First-principles data

compound; space group; case; functional; remark; result
P in place of one Si atom in the top plane of the Si-terminated MnP-type RhSi(011) surface; -; axes b < a < c; RPBE on rescaled rev-vdW-DF2 geometries; the same calculation in rev-vdW-DF2 missed its lab check on pure metals; "ΔE for host + PH3(g) → host with P in place of one Si + 3/2 H2(g) + Si(s) 0.06 eV; segregation energy ΔE_seg referenced to a like site 4.2 Å beneath the surface (negative values favour this site) -0.27 eV"
Nb(110) with 0.8×10¹⁴ cm⁻² F adsorbed on the terrace; -; etch step *NbF3 + *F → NbF4(g) (the Nb is an adatom, and takes F from the terrace), surface unit cell of 1.23 nm²; transition-state theory on RPBE//r2SCAN+rVV10; "not checked against measurements; a higher saddle may lie on the way; the products lie above the transition state"; "log10 k for crossing the barrier at 25 °C (k in s⁻¹) 6.3; log10 k for crossing the barrier at 250 °C (k in s⁻¹) 9.5; log10 k for crossing the barrier at 600 °C (k in s⁻¹) 11.2"
gas-phase dissociative electron attachment e⁻ + Co(CO)2(NO)(OH2) → Co(CO)(NO)(OH2)⁻ (as loosely held pieces) + CO; -; -; PBE0-D3(BJ)//ωB97X-D3(BJ); not checked against measurements; minimum energy thermochemically required for the reaction at 0 K 0.08 eV
AlMe2(OiPr) adsorbed on fluorinated monoclinic HfO2(-111), with 18.3 F per nm²; -; coverage 0.76 per nm², intact; r2SCAN+rVV10; "the surface is metastable, as it has a lower form; a bond of the surface opens"; "min. d(C–Hf), adsorbate C to surface Hf 2.85 Å; min. d(O–Hf), adsorbate O to surface Hf 2.03 Å; min. d(Al–F), adsorbate Al to surface F 1.83 Å; largest adsorption-induced change in Al-O bond length 0.230 Å; largest adsorption-induced change in C-O bond length 0.056 Å; largest adsorption-induced change in Al-C bond length -0.014 Å"
amorphous phase of In-Ga-Zn-O with 1:3:2 cation stoichiometry; -; "In atom (neighbours O at 2.10, 2.10, 2.23, 2.24, 2.40 and 2.44 Å; nearest metal Ga at 3.07 Å; 3.75 Å from the defect) at an O vacancy (charge +1; the missing O was bonded to 1 In and 3 Ga; nearest metals Ga at 1.6 Å, Ga at 1.8 Å, Ga at 2.3 Å, In at 2.4 Å and Ga at 3.2 Å)"; LAK on r2SCAN geometries; "a learned potential made the glass; this form is never the stable one in HSE06"; "s-channel spin population in the atom's projector augmented-wave sphere 0.002 electrons; p-orbital spin population in the atom's PAW sphere 0.000 electrons; local d spin magnetization in the PAW sphere 0.000 electrons"
amorphous carbon-doped silicon oxide (SiCOH) with a methyl/Si molar ratio of two thirds (represented by Si27C18O45H54); -; one Ne atom; r2SCAN+rVV10; "not checked against measurements; the glass is a bond-switching model"; "dissolution energy at the most favourable site (referenced to the free gas, negative for binding, 5-cell median) -0.15 eV; solution energy E_sol including ZPE at the lowest-energy site (vs. the free gas, negative = bound, median of 5 cells) -0.13 eV"
gaseous NsBu2; -; name: di-sec-butylaminyl radical; PBE0-D3(BJ)//ωB97X-D3(BJ); this method's mean absolute error is over its lab check's limit; adiabatic electron affinity 0.72 eV
hexagonal TaN; P-6m2, hexagonal; V_Ta–H complex, H coordination: 2 Ta + 4 N, incl. E_f of the Ta vacancy, μ_H from H2(g), μ_Ta from elemental Ta; r²SCAN; not checked against measurements; "energy of solution ΔE_sol (ZPE not included) 3.28 eV; E_sol (with ZPE) 3.41 eV"
(10-10)-oriented AlN functionalized with a single NH2 at every surface Al site and a single H at every surface N site; -; "reaction N-AlMe2* + H → N-AlMe(CH2)* + H2 (hydrogen abstraction by a radical; following N-H* + AlMe3 → N-AlMe2* + CH4; the grafted Al is bonded to one N and one NH2 of the surface), 0.93 nm² surface cell"; r2SCAN+rVV10; not checked against measurements; "energy of reaction ΔEr (reactants and products both separated) -0.36 eV; energy of the adsorbed products relative to the separated reactants, prior to desorption -0.40 eV; volatile by-product desorption energy 0.04 eV"
Be,O-codoped wurtzite GaN with 4.17% of the cation sites occupied by Be and 4.17% of the anion sites by O; -; relaxed lattice parameters and positions (zero stress), one Ga46Be2N46O2 SQS, no configurational averaging; r2SCAN+rVV10; not checked against measurements; "unit-cell parameter a 3.166 Å; c lattice parameter 5.147 Å"
the gas-phase dissociative electron attachment e⁻ + GeHBr2 → GeBr2⁻ + H; -; -; r2SCAN-D4//ωB97X-D3(BJ); not checked against measurements; minimum energy thermochemically required for the reaction at 0 K -0.24 eV
OH-covered Cu2O(100) (5.6 bridging OH per nm²), a model for native Cu oxide; -; reaction O-H* + Mo(NMe2)4 → O-Mo(NMe2)3* + HNMe2 (Mo(NMe2)4 = tetrakis(dimethylamido)molybdenum), 10 Pa gas pressure, 1.43 nm² cell; transition-state theory on rev-vdW-DF2//r2SCAN+rVV10; this method missed its lab check on sticking probabilities; "log10(r_net / s⁻¹) per site at 150 °C, competing reactions neglected 1.7; log10(r_net / s⁻¹) per site at 250 °C, competing reactions neglected 0.7; log10(r_net / s⁻¹) per site at 350 °C, competing reactions neglected 0.0; log10(r_net / s⁻¹) per site at 450 °C, competing reactions neglected -0.4"
reaction Ru(CH3)Cp(CO)2(g) + 1/3 CH3OH(g) + 37/6 O2(g) → Ru(s) + 19/3 CO2(g) + 2 CO(g) + 14/3 H2(g); -; -; RPBE//rev-vdW-DF2; this method missed its lab check, putting depositions too far uphill; "ΔE_rxn (electronic) -22.56 eV; Gibbs reaction energy at 200 °C, all gases at 1 bar each -26.36 eV; Gibbs reaction energy at 300 °C, all gases at 1 bar each -27.00 eV; Gibbs reaction energy at 400 °C, all gases at 1 bar each -27.64 eV"
Cl-terminated Si(100)-(2×1) (one Cl per dimer atom); -; "O atom (in C7H6O; bonded to C, and to Si of the surface) of reacted benzaldehyde (inserted into a surface Si-Si bond), surface coverage 0.85 nm⁻²"; PBEsol ΔSCF on r2SCAN+rVV10 geometries; "its lab check passed, but had no case like this; other products may be lower"; O 1s core-electron binding energy (CEBE) from the adsorbate-free substrate's vacuum level on a scale anchored to one measured line 537.33 eV
trigonal Ta2N; P-31m, trigonal; vacancy-assisted Mo migration, substitutional on the Ta site, paired with V_Ta; PBEsol on r2SCAN geometries; "not checked against measurements; activation energies built on it missed their lab check"; "barrier to migration parallel to the (001) plane 3.68 eV; Em (3D), upper bound 4.48 eV; highest saddle-point energy for solute jumps, relative to the most stable solute–vacancy pair 3.53 eV"
amorphous Ta2O5 film surface with an areal OH density of 4.7/nm²; -; "reaction MoCl5 → MoCl4* + Cl* at a full inhibitor layer of acetic acid (bound by AcOH + OH* → C2H3O2* + H2O; 3.9 per nm²), less one molecule per cell,, 1.27 nm² surface unit cell"; rev-vdW-DF2//r2SCAN+rVV10; "not checked against measurements; one patch of a glass that a learned potential made; the slab has a lower form"; "TS energy relative to separated reactants -0.49 eV; activation barrier relative to the adsorbed state 0.91 eV"